| formula | space group | case | theory | result |
|---|---|---|---|---|
| LaMoO4 | C2/c | - | r2SCAN | D(E) averaged from about 0.4 eV below to about 0.4 eV above E_F 0.206 states/eV per atom; spin polarisation near the Fermi level 97.07 %; largest local magnetic moment (spin contribution) 0.542 μ_B |
| HfTi2Te6 | P-31c | - | MS-B86bl | D(E) averaged from about 0.4 eV below to about 0.4 eV above E_F 0.439 states/eV per atom |
| LaY2Ir7Cu2 | C2/m | Ca_Y center, sublattice concentration 1/6 | BEEF-vdW | D(E) averaged from about 0.4 eV below to about 0.4 eV above E_F 0.739 states/eV per atom |
| MgCuSnS4 | Imma | neutral S_Cu center, supercell of 28 atoms | PBEsol | D(E) averaged from about 0.4 eV below to about 0.4 eV above E_F 0.428 states/eV per atom |
| YZr3Al8 | R3m | - | vdW-DF3-opt2 | D(E) averaged from about 0.4 eV below to about 0.4 eV above E_F 0.410 states/eV per atom |
| Ti3Ru8Al5 | I4mm | Sn_Al center (site 1 of 5), sublattice concentration 1/10 | HSE06 | D(E) averaged from about 0.4 eV below to about 0.4 eV above E_F 0.455 states/eV per atom |
| IrGe4 | P3121 | Fe substituting for Ir, 1 in 6 | r2SCAN | D(E) averaged from about 0.4 eV below to about 0.4 eV above E_F 0.233 states/eV per atom |
| MnTi3C2As2 | P3m1 | B substituting for C (next to 3 Mn and 3 Ti), 1 in 8 | PBEsol | D(E) averaged from about 0.4 eV below to about 0.4 eV above E_F 0.469 states/eV per atom; spin polarisation near the Fermi level 4.34 %; total spin moment per cell 4.871 μ_B; largest local magnetic moment (spin contribution) 1.702 μ_B |